First-principles data

Q: What does RPBE on r²SCAN geometries give for the recoil ejection of Al from the surface of bare RuAl(110) (kick along the outward normal to the Al atom, which has 6 Al-Ru and 4 Al-Al bonds to the surface and lies 0.01 Å below the highest atom, 1.00 nm² cell at 0 K) (remark: not checked against measurements)?
A: The frozen-atom removal energy (to take neutral Al far away with every atom frozen) is 6.28 eV.

Task: estimate the r²SCAN+rVV10 on rescaled r²SCAN geometries result for H trapped at a vacancy of Ta in TaN [P-62m] (the lowest of the inequivalent Ta sites, H next to 3 Ta and 6 N) (remark: not checked against measurements).
Answer: binding energy of interstitial H to the vacancy (positive if they attract, without zero-point energy) 1.31 eV and binding energy of interstitial H to the vacancy (positive if they attract, with zero-point energy from r2SCAN) 1.31 eV

Task: estimate the r²SCAN + a wind-force scattering model result for the vacancy-mediated Zr self-diffusion jump in tetragonal Zr2Si [I4/mcm] (3.38 Å jump with fractional vector -0.32, 0, -0.5) (remark: this method missed its lab check; not relaxed in its magnetic state; the calculated sign isn't robust; its sign is often wrong in transition metals).
Answer: electron-wind coefficient K, the wind's effective charge times the resistivity (negative if pushed along the electron flow) (current along the jump) 12 μΩ cm, electron-wind coefficient K, the wind's effective charge times the resistivity (negative if pushed along the electron flow) (current along c) 171 μΩ cm and electron-wind coefficient K, the wind's effective charge times the resistivity (negative if pushed along the electron flow) (current across c) -243 μΩ cm

Task: estimate the r²SCAN ΔSCF on r²SCAN+rVV10 geometries result for an O atom (bonded to H and C; donating an H bond to O) of intact adsorbed acetic acid on (-111)-oriented monoclinic ZrO2 after surface hydroxylation (4.5 × 10¹⁴ OH/cm² in bridging sites) (coverage 0.75 per nm²) (remark: its lab check passed, but had no case like this; at best metastable, as a reacted form is lower; a bond of the surface opens).
Answer: core-level O 1s binding energy (from the vacuum level of the adsorbate-free surface, calibrated to one measured line) 537.62 eV, core-level O 1s binding-energy shift (relative to the substrate's own line) 2.96 eV, initial-state part of the O 1s shift (relative to the substrate's own line) 1.38 eV and final-state (screening) part of the O 1s shift (relative to the substrate's own line) 1.58 eV

Q: What does HSE06 on r²SCAN geometries give for a Ga atom (bonded to 4 O; 3.17 Å from the defect) at an O vacancy (charge +2; the missing O was bonded to 1 In and 2 Zn; nearest metals In at 2.3 Å, Zn at 2.6 Å, Zn at 2.9 Å, Zn at 2.9 Å and Zn at 3.1 Å) in a-In–Ga–Zn–O with cation ratio In:Ga:Zn = 1:3:6 (remark: such values missed their lab check; a learned potential made the glass)?
A: The quadrupole coupling C_Q of ⁷¹Ga is -15.6 MHz.

Task: estimate the ωB97M-V//ωB97X-D3(BJ) result for the gas-phase electron–InCl3(NH3) collision process yielding the InCl2(NH3)⁺ fragment ion, a neutral Cl atom and 2 free electrons (remark: not checked against measurements).
Answer: thermochemical threshold energy at 0 K 11.00 eV

Q: What does LAK + a wind-force scattering model give for the vacancy-mediated Cu self-diffusion jump in trigonal Cu2Al3 [P-3m1] (2.85 Å jump with fractional vector 0.33, 0.67, 0.32) (remark: the same calculation in r2SCAN missed its lab check; another atom leaves its site on the way; the jump passes through an intermediate minimum)?
A: The electron-wind coefficient K, the wind's effective charge times the resistivity (negative if pushed along the electron flow) (current along the jump) is -103 μΩ cm.

Task: estimate the DD-RSH-CAM result for Ru on Sr's site in cubic SrTiO3 [Pm-3m].
Answer: distance from the Ru atom to its nearest neighbour, O (charge +4) 1.60 Å, displacement of the Ru atom from the lattice site (charge +4) 0.98 Å, distance from the Ru atom to its nearest neighbour, O (charge +3) 1.83 Å, displacement of the Ru atom from the lattice site (charge +3) 1.13 Å, distance from the Ru atom to its nearest neighbour, O (charge +2) 1.88 Å and displacement of the Ru atom from the lattice site (charge +2) 1.05 Å

Q: What does HSE06 (partly with r²SCAN force constants) + T-matrix and Boltzmann transport give for hydrogen substituting for nitrogen in cubic BN [F-43m] (charge +2, no free-carrier scattering, 1e20 defects/cm³) (remark: the same calculation in r2SCAN missed its lab check on dopants that give free carriers; the defect's scattering is probably a little low; from a small supercell, whose images affect the defect strongly; rough, as a distortion around the defect is nearly unstable)?
A: The lattice thermal conductivity at 300 K (with only the defect's force-constant change) is 403 W/(m K).

Q: What does LAK ΔSCF on r²SCAN geometries give for the nearest metal to an H on metal at an O vacancy holding one H (charge -1; with two electrons trapped on metals) in a-In–Ga–Zn–O with cation ratio In:Ga:Zn = 3:2:1 (remark: not checked against measurements; a learned potential made the glass; without the cell's charged background, about 0.2 eV higher per unit of positive charge; most sites may ionize in a larger cell; some sites include a lasting rearrangement of the glass; most sites are probably less stable than at charge +1)?
A: The core-level In 3d binding-energy shift (relative to its element's mean in the defect-free film, mean over 4 sites where that is In) is 0.00 eV, the core-level In 3d binding-energy shift (relative to its element's mean in the defect-free film, lowest of 4 sites where that is In) is -0.26 eV and the core-level In 3d binding-energy shift (relative to its element's mean in the defect-free film, highest of 4 sites where that is In) is 0.55 eV.

Q: What does r²SCAN + Kubo-Greenwood on PBEsol geometries give for a random distribution of interstitial carbon in cubic NiSi2 [Fm-3m] (12.1 per 100 lattice sites, atoms at rest, averaged over directions) (remark: not checked against measurements; the lattice partly rebuilt itself on relaxing; a cell changed shape, which a film might not allow)?
A: The residual resistivity is 261 μΩ cm and the residual resistivity per defect concentration is 22 μΩ cm per % of sites.

Q: What does r²SCAN on r²SCAN+rVV10 geometries give for a C atom (in C4H10O2Si; bonded to 3 H and C; one of 2 alike) of the adsorbed product of the step O-H* + O-Si(OEt)3* → (O)2Si(OEt)2* + EtOH (earlier: Si(OEt)4 binds at O-H and loses OEt as EtOH) on a-SiO2 with OH coverage of 4.1 nm⁻² (coverage 0.69 per nm²) (remark: one small patch, and a learned potential made the glass; the surface is metastable, as it has a lower form; the product may have lower forms)?
A: The Bader charge of C (ground state) is 0.04 e, the Bader charge of C (with the core hole, counting its charge) is -1.13 e and the adsorbate's gain of Bader electrons with the core hole (which overstates the charge transfer) is 0.05.

Q: What does LAK give for O_N in the TiN(001)/a-HfO2/TiN(001) stack with 5.2 excess O per nm² (4.3 Å inside the electrode from interface 1, at a site bonded to 6 Ti, 8.6×10¹³ per cm²) (remark: one site in one model; only its sign was checked against measurements)?
A: The shift of the electron barrier (positive if the effective work function rises) is -0.02 eV.

Q: What does ωB97X-D3(BJ) give for gaseous W(NH2)2⁻ (quartet, anion of: diamidotungsten)?
A: The Hirshfeld charge on the W atom is -0.34 e, the Hirshfeld charge on each amido ligand is -0.33 e, the Hirshfeld spin population on the W atom is 2.90 and the Hirshfeld spin population on each amido ligand is 0.05.

Q: What does PBE0-D3(BJ)//ωB97X-D3(BJ) give for gaseous InMe(OH) (name: hydroxo(methyl)indium) (remark: not checked against measurements)?
A: The vertical ionization energy is 7.61 eV, the adiabatic ionization energy is 6.66 eV, the vertical electron affinity is 1.20 eV, the adiabatic electron affinity is 1.54 eV and the anion vertical detachment energy is 1.88 eV.

Task: estimate the r²SCAN ΔSCF on r²SCAN+rVV10 geometries result for a C atom (in C2H6AlO3; bonded to 3 H and Al) of the adsorbed product of the step O-AlMe2* + O3 → O-AlMe(OOOMe)* (earlier: AlMe3 monomer binds at O-H and loses Me as CH4) on hydroxylated alpha-phase Al2O3 (0001) with 15.3 × 10¹⁴ bridging OH groups per cm² (coverage 0.73 per nm²) (remark: its lab check passed, but had no case like this; the product may have lower forms).
Answer: core-level C 1s binding energy (from the vacuum level of the adsorbate-free surface, calibrated to one measured line) 287.17 eV

Q: What does hybrid DFT (HSE06) give for a vacant silicon site in zinc-blende SiGe [F-43m] (an ordered alloy, charge -2, spin 1, about C3v symmetry, nucleus: Ge with 4 Si at 2.40 to 2.41 Å, 4.1 Å from the atom with the most spin, mean of 3 alike) (remark: the ground state is unsure; the isotropic part lacks core polarization)?
A: The isotropic ⁷³Ge hyperfine coupling a is -3.91 MHz and the axial ⁷³Ge hyperfine coupling b (A∥ = a + 2b) is -0.72 MHz.

Task: estimate the DFT (r2SCAN) result for an In atom (with a share of the trapped electrons; neighbours O at 2.08, 2.10 and 2.36 Å; nearest metal Zn at 2.93 Å; 3.27 Å from the defect) at an O vacancy holding one H (charge -1; as H on metal; the missing O was bonded to 2 In, 1 Ga and 1 Zn; nearest metals Zn at 1.6 Å, Ga at 2.2 Å, In at 2.4 Å, Ga at 3.1 Å and In at 3.3 Å) in glassy InGaZnO4 (remark: such values missed their lab check, which had only other elements; a learned potential made the glass; metals trap two of the electrons, and in HSE06 such forms are almost never as stable as charge +1).
Answer: quadrupole coupling C_Q of ¹¹⁵In 464 MHz and field-gradient asymmetry η 0.52

Task: estimate the RPBE result for an individual Ir adatom on Rh(111) at +3% (tensile) in-plane biaxial strain (remark: not checked against measurements; functionals disagree on its spin).
Answer: hopping diffusion barrier in the easiest direction 0.403 eV

Q: What does r²SCAN+rVV10 give for a (001) superlattice of perovskite SrTiO3 and SrSnO3 (1 and 1 cation planes in turn, stress-free, space group P1, pseudocubic axes a ≤ b) (remark: not checked against measurements; its symmetry isn't settled)?
A: The lattice constant a is 3.951 Å, the lattice constant b is 3.956 Å, the lattice constant c is 3.995 Å, the volume per formula unit is 62.45 Å³, the mean bond angle at the anions that join octahedra is 166.3 degrees and the largest deviation of a cell angle from 90° is 0.2 degrees.

Task: estimate the PBEsol on r²SCAN+rVV10 geometries result for a shorted parallel-plate capacitor made of (0001)-oriented WZ Ga0.67Sc0.33N and (111)-oriented, nitrogen-terminated TiN electrodes (8 cation planes thick, ordered alloy with zigzag chains of the rarer cation, rock-salt TiN strained to fit the film, abrupt single-domain model) (remark: not checked against measurements).
Answer: out-of-plane electric field in the film (negative if it opposes the polarization) -3.0 MV/cm

In experiments on SiC (4H, P63mc), the defect level above the valence band is 200 meV (for Al, shallow acceptor) and the defect level above the valence band is 200 meV (for Al, acceptor, approximate).
Task: estimate the HISS result for Al on Si's site in 4H-SiC [P63mc] (on the hexagonal site of Si, net spin 1 μB at charge 0 and 0 μB at charge -1) (remark: this method missed its lab check).
Answer: transition level above valence band (0/-1) 0.25 eV and transition level below conduction band (0/-1) 3.43 eV

Q: What does RPBE give for Ti at the Σ13 (510)[001] symmetric tilt grain boundary in fcc Cu (1.02 solute atoms per nm²) (remark: the same calculation in r2SCAN missed its lab check)?
A: The segregation energy from its most stable site in bulk Cu (negative if bound) (most stable site) is -0.65 eV.

Task: estimate the HSE06 on r²SCAN geometries result for an In atom (bonded to 5 O; 2.90 Å from the defect) at interstitial H (charge -1; as H on metal; nearest metals In at 2.0 Å, In at 2.0 Å, In at 2.8 Å, In at 2.9 Å and In at 3.0 Å) in a-In–Ga–Zn–O with cation ratio In:Ga:Zn = 3:1:1 (remark: such values missed their lab check, which had only other elements; a learned potential made the glass; usually not the lowest form at this charge; includes a lasting rearrangement of the glass).
Answer: quadrupole coupling C_Q of ¹¹⁵In 186 MHz